[PBEsol on HSE06 geometries] cubic diamond (carbon), substitutional In atom, charge 0, spin 1/2, about C3v symmetry, nucleus: C with 4 C at 1.49 to 1.56 Å, 1.49 Å from the atom with the most spin, mean of 3 alike: ¹³C Fermi contact term a = -10.9 MHz, ¹³C anisotropic hyperfine parameter b (A∥ = a + 2b) = 2.38 MHz, site spin magnetisation (Voronoi-cell integration) = 0.013 electrons
[BEEF-vdW on rescaled rev-vdW-DF2 geometries] Nb-substituted Cu(111) (one host atom replaced in the top layer) (remark: the same calculation in rev-vdW-DF2 missed its lab check on pure metals): substitution energy of Nb for Cu relative to bulk Nb and bulk Cu = 1.70 eV, segregation energy E_seg with respect to the same type of site at a depth of 4.1 Å (negative if this site is favoured) = 0.45 eV
[HISS] α-quartz silica (space group P3_221, trigonal), substitutional C impurity at the Si site paired with the F interstitial, net spin moment: 1 μB for charge -2, 0 μB for charge -3 (remark: it has rearranged away from the named sites; a lower electronic state was found; the pair isn't bound at some charges; an unsure charge correction; the carrier changes its orbital on the way; one vibration describes it poorly; such barriers missed their lab check, and real ones can be far lower): Marcus barrier for conduction-band electron capture by the -2 charge state = 0.54 eV, nonradiative hole capture barrier in the Marcus approximation, charge state -3 before capture = 1.34 eV
[PBEsol ΔSCF on r²SCAN+rVV10 geometries] bare β-Ga2O3(010), surface Ga atom (bonded to 3 O, and to O of the adsorbate; 0.2 Å below the adsorbate-free surface's top heavy atom) beside intact adsorbed MoO2Cl2, coverage 0.73 per nm² (remark: its lab check passed, but had no case like this; the surface is metastable, as it has a lower form; at best metastable, as a reacted form is lower): ΔBE(Ga 2p3/2) vs. the substrate peak = -0.32 eV
[rev-vdW-DF2] the reaction SiHF3* → SiHF2* + F* on Rh(100) (remark: not checked against measurements): ΔE_rxn (species adsorbed separately) = 0.38 eV
[PBE0-D3(BJ)//ωB97X-D3(BJ)] formation of WBr4 and GeH3Br from WBr5 and GeH3 via gas-phase abstraction (remark: the same calculation in ωB97M-V missed its lab check on transition metals' reaction enthalpies; strong spin-orbit coupling is left out): reaction enthalpy ΔHr (298 K) = -164.3 kJ mol⁻¹
[DFT-LDA] Sn-alloyed polar Pca2₁ HfO2 with Sn on 6.25% of cation sites, film orientation (111), biaxial strain -2%, one Hf30Sn2O64 SQS, switching path: uniform, via tetragonal (remark: the same calculation in r2SCAN+rVV10 missed its lab check; real films switch at far lower fields): Ec,int from the path's maximum slope, forward direction = 15.9 MV/cm, backward-switching intrinsic Ec, from the steepest gradient of the energy–polarization path = 14.4 MV/cm
[r²SCAN-D4/SMD//B3LYP-D4] OH⁻-mediated Si–Ge bond scission in the SiGe model cluster Si(GeH3)(OH)2-GeH3 in water, no extra explicit H2O, [etchant] = 1 M, associative mechanism (remark: this method missed its lab check; with so few waters the barrier may be far off; ωB97M-V's barriers for Ge and SiGe are far above those from measured etch rates): Gibbs energy of activation at 25 °C taken as the largest increase from the reactants or any preceding minimum = 58.9 kJ mol⁻¹, decadic logarithm of the Eyring–Polanyi rate per bond in s⁻¹ at 25 °C with etchant at 1 mol dm⁻³ = 2.5
[HSE06 on r²SCAN geometries] amorphous In-Ga-Zn-O (In:Ga:Zn = 1:2:1), In atom (with a share of the trapped electrons; neighbours O at 2.14, 2.22, 2.27, 2.42 and 2.45 Å; nearest metal Zn at 3.02 Å; 3.4 Å from the defect) at an O vacancy holding one H (charge -1; as H on metal; the missing O was bonded to 2 In, 1 Ga and 1 Zn; nearest metals Zn at 1.9 Å, In at 2.3 Å, In at 2.3 Å, Ga at 2.5 Å and In at 3.4 Å) (remark: such values missed their lab check, which had only other elements; a learned potential made the glass; it may ionize in a larger cell; metals trap two of the electrons, and in HSE06 such forms are almost never as stable as charge +1; the sign means little, as η is near 1): QCC C_Q for In-115 = 184 MHz, electric-field-gradient (EFG) asymmetry η = 0.91
[HISS] Zn on Hf's site near the interface of amorphous HfO2 on amorphous InGaZn4O7, 2.5 Å into the amorphous HfO2 from interface 1, at a site bonded to 7 O (remark: one site in one model; involves a charge at which the stack's own anions bond to each other; not converged with the cell's size; the same calculation in HSE06 missed its lab check): (+2/-2) charge transition level above the VBM of amorphous InGaZn4O7 = 2.25 eV
[r²SCAN] amorphous gallium-zinc oxide (1:5 Ga:Zn), Zn atom (bonded to 4 O; 3.85 Å from the defect) (the higher in coupling of 2 such) at an O vacancy (charge 0; the missing O was bonded to 4 Zn; nearest metals Zn at 1.3 Å, Zn at 1.7 Å, Zn at 1.8 Å, Zn at 2.9 Å and Zn at 3.5 Å) (remark: such values missed their lab check; a learned potential made the glass): ⁶⁷Zn quadrupole coupling constant (C_Q) = 19.7 MHz, electric-field-gradient (EFG) asymmetry η = 0.15
[r²SCAN] Zn2SnO4 (P4122), with 3.12% of O replaced by Cl (1.5 × 10^21 cm^-3), periodic neutral doping, mixed 3 Zn / 1 Sn neighbour shell, cell fixed at the r2SCAN lattice of the undoped host, site symmetry 1, no SOC (remark: the same calculation in HSE06 missed its lab check): Fermi level with the valence band maximum set to zero = 3.414 eV, absorption-edge blueshift = 1.402 eV, electron Drude effective mass = 0.478 m_0, unscreened plasma frequency = 2.11 eV
[TASK on r²SCAN+rVV10 geometries] 2H-WSe2 (space group P63/mmc) with Br replacing 2.08% of the Se atoms (6.7×10²⁰ cm⁻³), layered crystal in bulk form, neutral dopant superlattice, r2SCAN+rVV10 cell parameters of the undoped host, SOC excluded (remark: the same calculation in HSE06 missed its lab check): computed Δ(EC − EV) on doping for the host-like band edges = -0.048 eV
[rev-vdW-DF2] SiClF3 adsorbed on Si-terminated HfSi(210) (axes b < c < a) (remark: this method missed its lab check on binding energies): Gibbs adsorption energy within the harmonic approximation at 200 °C and 10 Pa = 0.75 eV, Gibbs adsorption energy within the harmonic approximation at 300 °C and 10 Pa = 0.99 eV, Gibbs adsorption energy within the harmonic approximation at 400 °C and 10 Pa = 1.22 eV
[HISS] sapphire (alumina), substitutional N impurity at the O site paired with the O vacancy, overall spin moment 0 μB when the defect charge is +3, 1 μB when it is +2, metastable arrangement when it is +3 (remark: a lower electronic state was found; one vibration describes it poorly; such values missed their lab check): Huang–Rhys factor in charge state +3, starting from the geometry of charge state +2 = 34, effective vibrational energy ħΩ of the charge +3 state along the +3/+2 configuration coordinate = 70 meV, Huang–Rhys factor in charge state +2, starting from the geometry of charge state +3 = 90, effective vibrational energy ħΩ of the charge +2 state along the +3/+2 configuration coordinate = 51 meV
[LAK on r²SCAN geometries] amorphous In-Ga-Zn-O (In:Ga:Zn = 2:1:2), O atom (bonded to 2 In, 1 Ga and 1 Zn at 1.91 to 2.28 Å), quenched structure 7, no defects (remark: such values missed their lab check; a learned potential made the glass): NQCC C_Q for ¹⁷O = 1.75 MHz